At the transition-state theory on r2SCAN+rVV10 level, methoxo(methyl)bis(methylcyclopentadienyl)hafnium adsorbed on bare a-Al2O3 (surface cell area 1.11 nm², p = 10 Pa) (remark: one patch of a glass that a learned potential made; the adsorbed molecule has a nearly broken bond) shows a log10 of the equilibrium fractional coverage by the intact molecule, ignoring reactions (250 °C) of 0.0. At the r2SCAN molecular dynamics level, one impact of a neutral 25 eV Ne atom on bare monoclinic HfO2(-111) slab (incident along the normal, aimed at a point 0.1 Å from the highest Hf atom, on a line that passes 1.69 Å from O at the top and 0.10 Å from Hf 0.9 Å below the top, slab at 0 K, depths below the host's highest atom, negative above it) (remark: one trajectory, not a mean) shows a gain in potential energy (at 27.3 fs) of 1.48 eV, a gain in potential energy (at 32.5 fs) of 1.69 eV, a gain in potential energy (at 37.7 fs) of 2.27 eV, a gain in potential energy (at 80.3 fs) of 5.52 eV and a gain in potential energy (at 122.3 fs) of 6.09 eV.